Computed values

The (10-13) face of Cu3Sn2Sb in P63/mmc was studied in r2SCAN+rVV10, where its E_surf equals 0.98 J/m2. Within r2SCAN+rVV10, BaBe8As2P4 in Immm is found to have a phonon mean free path at which the normalized cumulative κL reaches 0.5 (BTE with r2SCAN, T = 300 K) of 19.9 nm and a τ_4ph⁻¹/τ_tot⁻¹ for heat-carrying modes (r2SCAN-BTE, T = 300 K) of 7.0 %. Within r2SCAN, SmAcBe2O5 in Cc is found to have a modulus of rigidity of 79 GPa and a modulus of elasticity of 199 GPa. Within anisotropic Eliashberg theory in r2SCAN, Mo2Si2P5 in R3m (spin-orbit: if heavy) is found to have an anisotropic Eliashberg Tc with the r2SCAN functional (incl. SOC correction, if any) of 0.0 K. Within DD-RSH-CAM with spin-orbit coupling, CsSbAs in C2/m is found to have a theoretical band-gap energy of 1.17 eV. Within Meep, on r2SCAN, paramontroseite VO2 is found to have an ER of the wire-grid polarizer (WGP) at 365 nm of 9.4 dB and a pass-axis transmittance of the wire grid at 365 nm of 80 %. TiTaRe2 in R-3m was studied in r2SCAN, where its atomic volume equals 15.6 Å³/atom. Within r2SCAN with the gap of HSE06, with independent particles, GaHfNbO6 in Pna21 is found to have a film k at 193 nm of 1.01 and a n (film, λ = 193 nm) of 2.69. Within HSE06, Ti3SnO8 in Immm is found to have a net magnetization of 0.00 μ_B/atom. fluorite-type CoSi2 in Fm-3m was studied in r2SCAN, where its average interband ε2 from 800 to 2500 nm equals 13.9, its ⟨σ_abs⟩/V over the 700–1350 nm band for a small sphere in H₂O equals 12.0 μm² per μm³ and its ⟨σ_abs⟩/V over the 400–700 nm band for a small sphere in H₂O equals 15.9 μm² per μm³. Cs4PrDy2BiSeS7 in R3m was studied in r2SCAN, where its theoretical density equals 5.12 g cm⁻³ and its decomposition energy (negative if stable) equals 11 meV per atom. Cd2ZnGaSi2As5S in P1 was studied in DD-r2SCANH with spin-orbit coupling, where its theoretical band-gap energy equals 2.10 eV.